Computed values

According to optB88-vdW, orthorhombic LaYTe₆ (lanthanum yttrium telluride) [Amm2] (ε_biax = +2.4% in the (001) plane, all other strains zero) has a computed energy band gap of 0.00 eV.